{"formula": "yttrium iron carbide Y12Fe5C15", "sg": "P-62m, #189", "xc": "r²SCAN", "g(EF) [per eV per atom]": 0.27}
{"formula": "barium zinc aluminum silicide BaZn2AlSi", "sg": "I4mm, #107", "xc": "r²SCAN", "g(EF) [per eV per atom]": 0.32}